First-principles data

According to r²SCAN+rVV10, one H2 molecule in Al2O3 in non-crystalline form (at one cell's bottleneck, in a ring of 5 Al and 5 O atoms, centred 1.77 Å from the nearest atom of the undisturbed glass, closest contact H to O 1.76 Å, at the transition state) (remark: a learned potential made the glass) has a harmonic wavenumber of the guest with the glass held still (highest mode) of 4010 cm-1, a harmonic wavenumber of the guest with the glass held still (2nd highest mode) of 1390 cm-1, a harmonic wavenumber of the guest with the glass held still (3rd highest mode) of 1210 cm-1, a harmonic wavenumber of the guest with the glass held still (4th highest mode) of 900 cm-1 and a harmonic wavenumber of the guest with the glass held still (5th highest mode) of 540 cm-1.
At the B2GP-PLYP-D3(BJ)//ωB97X-D3(BJ) level, gaseous MoCp (name: (cyclopentadienyl)molybdenum) shows an electronic energy of the doublet relative to the sextet of 0.15 eV and an electronic energy of the quartet relative to the sextet of 0.17 eV.